Computed values

Within PBEsol+DMFT, MnFeS2 (P-4m2) is found to have a calculated band gap of 0.00 eV.
C4H6N4O3Se2 (#2) ((100)-plane biaxial strain: -2.4%, cell clamped out of plane) was studied in rVV10, where its calculated band gap equals 2.93 eV.
Within r2SCAN, Zr2WAu (#123) is found to have a calculated band gap of 0.00 eV.
Within HSE06, Sr2LuInTe4 (#10) (P2/m-ordered, unlike-pair fraction 46%) is found to have a calculated band gap of 0.38 eV.
α-Mg2P2O7 (P21/c) was studied in r2SCAN, where its calculated band gap equals 6.12 eV.
anti-K2NiF4-type Ca4As2O (biaxially strained by +1.5% in the (100) plane) was studied in DD-r2SCANH, where its calculated band gap equals 2.21 eV.
Within HSE06+D3(BJ), BiAs2Te3 (#164) (applied [1-100]–[0001] shear of +1.2%) is found to have a calculated band gap of 0.00 eV.
Sr2TeSeV4O16 (#12) (under 6 GPa) was studied in DD-r2SCANH, where its calculated band gap equals 2.37 eV.